Formula  Symmetry  Method  MLIP-relaxed volume [A^3/atom]  Formation energy ΔE_f with structures relaxed and evaluated by a machine-learned interatomic potential [eV atom⁻¹]  ΔE_MLIP vs. competing phases (all phases MLIP-relaxed) [meV/atom]
Cs3CaAu5  I4/mcm, #140  the learned potential PET-MAD, at its own relaxed structure and not DFT's  38.46  -0.244  239
Ba4Pt2Sn  I-42d, #122  the learned potential PET-MAD, at its own relaxed structure and not DFT's  35.11  -0.749  126
Rb2Zr2S5  Pmm2  the learned potential PET-MAD, at its own relaxed structure and not DFT's  29.14  -1.687  84
CaRuRhZn3  P6/mmm  the learned potential PET-MAD, at its own relaxed structure and not DFT's  16.70  -0.306  65